Calculated properties

[DFT (PBEsol)] Ga3InAs2Sb2-on-Ga3InAs4 stack (Ga3InAs4 strain −1.2%, cation-first sequence): strain magnitude in the barrier = 4.89 %
[DFT (PBEsol)] AlAs-on-GaAs stack (GaAs strain −1%, cation-first sequence): strain magnitude in the barrier = 1.26 %
[DFT (PBEsol)] AlInP2-on-Ga3InAs4 stack (Ga3InAs4 strain −1%, cation-first sequence): strain magnitude in the barrier = 0.618 %
[DFT (PBEsol)] Al3InAs2Sb2-on-GaIn3As4 stack (GaIn3As4 strain +0%, cation-first sequence): strain magnitude in the barrier = 0.547 %